We ran DFT-HSE06 on the (110) surface of Rh4PtGa5 (P4/mmm) (6.2 Å film) (remark: doubtful: it includes the strain energy of another functional's geometry) and found that its surface energy is 1.49 J/m². We ran HISS on Ti5Zn4Al (P4/mmm) (remark: doubtful) and found that its net magnetic moment μ is 0.50 μB per atom. When the (11-20) surface of RbGaSbH (P3m1) (4.4 Å film) is calculated with DFT-HSE06, the computed minimum direct band gap is 1.929 eV. We ran r²SCAN+D3(BJ) on a 2D sheet of CdI2-type HfSe2 (1-layer) and found that its ΔE_f is -1.48 eV atom⁻¹.